1. Ni(PF₃)₄* → Ni(PF₃)₃* + PF₃* on Al/Ni-terminated NiAl(110): rev-vdW-DF2 Ni-P separation at the saddle point for the dissociating bond 3.19 Å, magnitude of the imaginary vibrational wavenumber at the saddle point, slab kept rigid 55 cm-1, Bader charge on the adsorbate in the transition state (net) -0.21 e, zero-point energy correction to the forward activation energy -0.06 eV